At the PBEsol on HSE06 geometries level, nitrogen at the arsenic position next to a hydrogen interstitial (N_As–H_i) in gallium arsenide (charge 0, spin 1/2, about C3v symmetry, nucleus: As with 4 Ga at 2.45 Å, 6.08 Å from the atom with the most spin, mean of 3 alike) (remark: the isotropic part lacks core polarization; in a test radical the isotropic part was over 25% off the all-electron value) shows a Fermi contact hyperfine constant of ⁷⁵As of 62.5 MHz and a ⁷⁵As dipolar hyperfine coupling A_dip (A∥ = A_iso + 2A_dip) of 6.13 MHz.